Computed values

cation-codoped polar orthorhombic Hf0.5Zr0.5O2 containing In (12.5% of cation sites) and Ta (12.5% of cation sites), all stresses relaxed to zero, one SQS model Hf12Zr12In4Ta4O64, homogeneous (not domain-wall) switching with polar and spacer layers swapped; r2SCAN+rVV10; mean anion travel with respect to the cation sublattice 0.571 Å; effective anion charge averaged over the switching path -1.95 e
polar orthorhombic (Pca21) ZrO2 with In on 6.25% of the cation sites and Nb on 6.25% of the cation sites, stress-free, one quasi-random Zr28In2Nb2O64 cell, uniform polarization reversal with the polar and spacer layers swapping roles; r2SCAN+rVV10; mean anion travel with respect to the cation sublattice 0.573 Å; effective anion charge averaged over the switching path -1.98 e
polar Pca2₁ HfO2 containing Mg on 3.12% of cation sites together with compensating O-site vacancies on 1.56% of O sites, stress-free, one Hf31MgO63 SQS, homogeneous ferroelectric reversal, oxygen shifting across the cation planes via the Pbcm phase; r2SCAN+rVV10; mean anion travel with respect to the cation sublattice 0.695 Å; effective anion charge averaged over the switching path -2.02 e
wurtzite GaN with Ca on 8.33% of the cation sites and Zr on 8.33% of the cation sites, stress-free, one quasi-random Ga40Ca4Zr4N48 cell, uniform polarization reversal through the layered hexagonal structure; r2SCAN+rVV10; mean anion travel with respect to the cation sublattice 1.234 Å; effective anion charge averaged over the switching path -3.00 e
polar orthorhombic HfO2 whose cation sites are 6.25% Al and 3.12% Si, with 1.56% of the O sites vacant to compensate, all stresses relaxed to zero, one SQS model Hf29Al2SiO63, homogeneous (not domain-wall) switching with polar and spacer layers swapped; r2SCAN+rVV10; mean anion travel with respect to the cation sublattice 0.389 Å; effective anion charge averaged over the switching path -1.94 e
polar Pca2₁ HfO2 containing Ca on 3.12% of cation sites together with compensating O-site vacancies on 1.56% of O sites, film orientation (111), biaxial strain -2%, one Hf31CaO63 SQS, switching path: uniform, via Pbcm, oxygen through the cation planes; r2SCAN+rVV10; mean anion travel with respect to the cation sublattice 0.662 Å; effective anion charge averaged over the switching path -2.02 e
polar Pca2₁ Hf0.5Zr0.5O2 containing Y on 6.25% of cation sites together with compensating O-site vacancies on 1.56% of O sites, film orientation (001), biaxial strain +3%, one Hf15Zr15Y2O63 SQS, switching path: uniform, via Pbcm, oxygen through the cation planes; r2SCAN+rVV10; mean anion travel with respect to the cation sublattice 0.766 Å; effective anion charge averaged over the switching path -2.10 e
polar orthorhombic (Pca21) HfO2, (001) film at -3% biaxial strain, uniform polarization reversal with the polar and spacer layers swapping roles; r2SCAN+rVV10; mean anion travel with respect to the cation sublattice 0.616 Å; effective anion charge averaged over the switching path -2.05 e
polar orthorhombic HfO2 (space group 29) with a cation-site Ce fraction of 18.8%, all stresses relaxed to zero, one SQS model Hf26Ce6O64, homogeneous (not domain-wall) switching with polar and spacer layers swapped; r2SCAN+rVV10; mean anion travel with respect to the cation sublattice 0.516 Å; effective anion charge averaged over the switching path -1.92 e
polar orthorhombic (Pca21) ZrO2 with Si on 3.12% of the cation sites and uncompensated vacancies on 3.12% of the O sites, stress-free, one quasi-random Zr31SiO62 cell, uniform polarization reversal with the polar and spacer layers swapping roles; r2SCAN+rVV10; mean anion travel with respect to the cation sublattice 0.517 Å; effective anion charge averaged over the switching path -2.01 e
polar orthorhombic (Pca21) ZrO2 with Mg on 3.12% of the cation sites and compensating vacancies on 1.56% of the O sites, (001) film at -1% biaxial strain, one quasi-random Zr31MgO63 cell, uniform polarization reversal with the polar and spacer layers swapping roles; r2SCAN+rVV10; mean anion travel with respect to the cation sublattice 0.558 Å; effective anion charge averaged over the switching path -2.01 e
wurtzite GaN co-doped with Ca (8.33% of cation sites) and Ta (4.17% of cation sites), no applied stress, one quasirandom Ga42Ca4Ta2N48 supercell, single-domain homogeneous reversal by way of the h-BN-type structure; r2SCAN+rVV10; mean anion travel with respect to the cation sublattice 1.259 Å; effective anion charge averaged over the switching path -2.98 e
cation-codoped polar orthorhombic Hf0.5Zr0.5O2 containing Gd (3.12% of cation sites) and Ta (3.12% of cation sites), unstressed, one Hf15Zr15GdTaO64 SQS, uniform polarization inversion, polar → tetragonal → reversed polar; r2SCAN+rVV10; mean anion travel with respect to the cation sublattice 0.574 Å; effective anion charge averaged over the switching path -1.96 e
wurtzite AlN with Zn on 8.33% of the cation sites and Zr on 8.33% of the cation sites, stress-free, one quasi-random Al40Zn4Zr4N48 cell, uniform polarization reversal through the layered hexagonal structure; r2SCAN+rVV10; mean anion travel with respect to the cation sublattice 1.142 Å; effective anion charge averaged over the switching path -2.97 e
polar Pca2₁ ZrO2 containing Ba on 3.12% of cation sites together with compensating O-site vacancies on 1.56% of O sites, film orientation (111), biaxial strain -3%, one Zr31BaO63 SQS, switching path: uniform, via Pbcm, oxygen through the cation planes; r2SCAN+rVV10; mean anion travel with respect to the cation sublattice 0.611 Å; effective anion charge averaged over the switching path -2.03 e
polar orthorhombic Hf0.5Zr0.5O2 (space group 29) with a cation-site Ce fraction of 6.25%, uniform switching through the tetragonal structure, (111) film, ε_biax = -1%, one quasirandom Hf15Zr15Ce2O64 cell; r2SCAN+rVV10; mean anion travel with respect to the cation sublattice 0.576 Å; effective anion charge averaged over the switching path -1.96 e
wurtzite Al0.67Sc0.33N with Ca on 8.33% of the cation sites and O on 8.33% of the anion sites, stress-free, one quasi-random Al28Sc16Ca4N44O4 cell, uniform polarization reversal through the layered hexagonal structure; r2SCAN+rVV10; mean anion travel with respect to the cation sublattice 1.006 Å; effective anion charge averaged over the switching path -2.94 e
cation-codoped polar orthorhombic HfO2 containing Gd (3.12% of cation sites) and Nb (3.12% of cation sites), all stresses relaxed to zero, one SQS model Hf30GdNbO64, homogeneous (not domain-wall) switching with polar and spacer layers swapped; r2SCAN+rVV10; mean anion travel with respect to the cation sublattice 0.574 Å; effective anion charge averaged over the switching path -1.95 e
polar Pca2₁ ZrO2 containing Al on 6.25% of cation sites together with compensating O-site vacancies on 1.56% of O sites, film orientation (001), biaxial strain -1%, one Zr30Al2O63 SQS, switching path: uniform, via Pbcm, oxygen through the cation planes; r2SCAN+rVV10; mean anion travel with respect to the cation sublattice 0.763 Å; effective anion charge averaged over the switching path -1.98 e
polar Pca2₁ Hf0.5Zr0.5O2 containing Gd on 6.25% of cation sites together with compensating O-site vacancies on 1.56% of O sites, (111) layer under equibiaxial strain of +1%, one Hf15Zr15Gd2O63 special quasi-random cell, domain-wall-free switching with interchange of spacer and polar sublayers; r2SCAN+rVV10; mean anion travel with respect to the cation sublattice 0.509 Å; effective anion charge averaged over the switching path -1.96 e
wurtzite AlN co-doped with Mg (16.7% of cation sites) and Ta (8.33% of cation sites), (0001) film with ε_xx = ε_yy = +3% in the film plane, one Al36Mg8Ta4N48 SQS supercell, all dipoles reversed together via the layered hexagonal structure; r2SCAN+rVV10; mean anion travel with respect to the cation sublattice 1.009 Å; effective anion charge averaged over the switching path -3.11 e
polar orthorhombic ZrO2 whose cation sites are 3.12% Ga and 3.12% Sc, with 1.56% of the O sites vacant to compensate, stress-free, one Zr30GaScO63 SQS, homogeneous ferroelectric reversal, oxygen shifting across the cation planes via the Pbcm phase; r2SCAN+rVV10; mean anion travel with respect to the cation sublattice 0.725 Å; effective anion charge averaged over the switching path -2.01 e
wurtzite Al0.67Sc0.33N with Ti on 4.17% of the cation sites and C on 4.17% of the anion sites, stress-free, one quasi-random Al30Sc16Ti2C2N46 cell, uniform polarization reversal through the layered hexagonal structure; r2SCAN+rVV10; mean anion travel with respect to the cation sublattice 0.995 Å; effective anion charge averaged over the switching path -3.07 e
Pca2₁ Hf0.5Zr0.5O2 with 6.25% Y on cation sites and 3.12% F on anion sites, stress-free, one Hf15Zr15Y2O62F2 SQS, homogeneous ferroelectric reversal, oxygen shifting across the cation planes via the Pbcm phase; r2SCAN+rVV10; mean anion travel with respect to the cation sublattice 0.705 Å; effective anion charge averaged over the switching path -1.96 e